Calculated properties

Within LDA, GaIrRuTi (F-43m) is found to have a bulk modulus of 269 GPa.
Within LDA, Ga2FeTe4 (P-42m) (remark: not the ground state) is found to have a DOS within ~0.2 eV of EF of 0.560 states/eV per atom, a spin polarization P close to the Fermi level of -74.45 % and a maximum atom-resolved spin moment of 2.979 μB.
Bi2Sn2Te5 (P-3m1) was studied in r²SCAN+rVV10, where its average volume per atom equals 33.6 Å^3/atom.
BiTeF (P63mc) (-1% biaxial strain in the (0001) plane) was studied in PBE0-1/3+SOC, where its average volume per atom equals 28.8 Å^3/atom.
CdLa2PbO6 (R3) was studied in r2SCAN, where its formation energy per atom equals -2.40 eV per atom.
Within r²SCAN+rVV10, Y2CBr2 (R-3m) (+2.4% shear strain between [11-20] and [0001]) is found to have an elastic strain energy of 0.432 meV atom⁻¹ and a τ_shear of 0.243 GPa.
2H-WS2 was studied in r²SCAN+D3(BJ), where its min. optical phonon freq. at Γ (imag. as negative) equals 25.78 1/cm.
Within PBEsol, KRbHgTe (F-43m) is found to have a formation energy per atom of -0.72 eV per atom.
Sr4SbPBr2 (I-4m2) was studied in PBEsol (remark: doubtful), where its average ε∞ equals 6.649 and its directionally averaged long-wavelength refractive index equals 2.579.
GaIn2Hf (I-4m2) (on the lattice of HfIn2Al) was studied in PBEsol, where its calculated band gap Eg equals 0.00 eV.
Within r2SCAN, PbCs2Cl2At2 (I4/mmm) (+1% uniaxial strain along [110]) is found to have an average volume per atom of 45.9 Å^3/atom.
NiTa5 (P2/m) was studied in MACE-MPA-0 (machine-learned potential), where its average volume per atom equals 17.0 Å^3/atom.
Within TPSS, ordered Hf0.5Ti0.5Ag (P4mm) is found to have an average volume per atom of 18.0 Å^3/atom.
As measured, H5NF2 (solid, Pmna) has a refractive index of 1.39 (at 589 nm, single value). H5NF2 (Imm2) was studied in HSE06+BSE, where its exciton binding energy (lowest direct state) equals 2.121 eV, its spectral position of the lowest-energy bright exciton equals 7.067 eV and its refractive index n at 589 nm with electron-hole interaction equals 1.416.
PbCoFeTa (F-43m) was studied in r²SCAN+rVV10, where its average volume per atom equals 14.9 Å^3/atom.
AuCa (Cmcm) was studied in r2SCAN (remark: without LO-TO splitting), where its highest optical phonon frequency at Γ equals 192 1/cm.